First-principles data

| Compound | Space group | Theory | ΔE_f [eV atom⁻¹] |
|---|---|---|---|
| Ac1 K2 La1 O4 | P2/m | MACE-MPA-0 (machine-learned potential) | -2.75 |